{"formula": "tetragonal BaF4Sn", "case": "2D sheet, 2-layer", "xc": "PBE+D3(BJ)", "mean distance to the closest neighbouring atom [Å]": 2.348, "distance between the outermost atomic planes [Å]": 19.24, "average interlayer distance d [Å]": 10.95}
{"formula": "YCrO3", "sg": "Pnma", "case": "(001) surface, 10.4 Å film", "xc": "LDA", "remark": "not the ground state", "EA [eV]": 3.86}
{"formula": "SnMoS4", "sg": "C2/m", "case": "sheet, 1 layer", "xc": "PBE+D3(BJ)", "mean distance to the closest neighbouring atom [Å]": 2.451, "distance between the outermost atomic planes [Å]": 3.138, "unit-cell parameter a [Å]": 3.299, "unit cell dimension b [Å]": 6.237}
{"formula": "GeO6Si2", "sg": "C2", "case": "Bi at the Si position, 1 out of 8", "xc": "GGA-PBE", "theoretical max. energy gap near EF [eV]": 3.340, "theoretical energy separation between the highest filled and lowest empty states [eV]": 0.415}
{"formula": "CoRh (100)", "sg": "C2/m", "case": "t_film = 16.6 Å", "xc": "GGA-PBEsol", "workfunction [eV]": 5.17}
{"formula": "AsBrSb4Te4", "sg": "Cm", "xc": "PBE+D3(BJ)", "theoretical bandgap [eV]": 0.25}
{"formula": "ordered Mg0.25Cd0.25Zn0.5S (11-20)", "sg": "P3m1", "case": "t_film = 7.8 Å", "xc": "PBE+D3(BJ)", "EA [eV]": 3.67}
{"formula": "MgO3Zn2", "sg": "P3m1", "case": "neutral Zn vacancy (site 4 of 4), supercell size: 36 atoms", "xc": "r²SCAN", "remark": "doubtful: the moment doesn't fit the electron count, so bands are partly filled on this k-mesh", "net spin magnetisation per cell [Bohr magnetons]": 1.841, "highest spin magnetic moment among all atomic sites [Bohr magnetons]": 0.347}
{"formula": "ordered Hf0.5Ti0.5O2 (001)", "sg": "C2/m", "case": "t_film = 19.4 Å", "xc": "GGA-PBEsol", "ionization potential [eV]": 6.75}
{"formula": "ordered Cd0.75Hg0.25Se", "sg": "Pm", "xc": "PBE+D3(BJ)", "remark": "doubtful: the gap is so narrow that the bands may be crossed or inverted", "theoretical bandgap [eV]": 0.08}
{"formula": "InAlO3", "sg": "R3c", "xc": "SevenNet-l3i5+D3(BJ) (machine-learned potential)", "shear modulus (VRH average) [GPa]": 97.26, "Young's modulus (Voigt–Reuss–Hill average) [GPa]": 245.8, "elastic tensor component C11 [GPa]": 363.1, "elastic tensor component C12 [GPa]": 151.5, "elastic tensor component C13 [GPa]": 86.81, "elastic tensor component C33 [GPa]": 240.1}
{"formula": "BaIn4Si3", "sg": "P4/mmm", "case": "As at the Si position (8-fold site), x_As = 16.7%", "xc": "LAK", "DOS near EF (about ±0.4 eV) [states/eV per atom]": 0.397}
{"formula": "CuSi2Zr", "sg": "P4/nmm", "case": "neutral Zr self-interstitial, 32-atom supercell, elemental reference states", "xc": "PET-OMAD-S (machine-learned potential)", "E_f [eV]": 2.46}
{"formula": "cubic GaP (110)", "case": "t_film = 13.5 Å", "measured": "bulk GaP (F-43m): smallest direct gap 2.88 eV (0 K, optical absorption)", "xc": "MS2", "theoretical minimum vertical band gap [eV]": 1.887}
{"formula": "Ni3Pd2", "sg": "I4/mmm", "case": "neutral Pd antisite on the Ni site (next to 4 Ni and 8 Pd), supercell of 25 atoms, under palladium-rich conditions", "xc": "GGA-PBE", "E_f [eV]": 0.12}
{"formula": "ordered NbWS1.5Se2.5", "sg": "P3m1", "xc": "LDA", "DOS near EF (about ±0.4 eV) [states/eV per atom]": 0.372}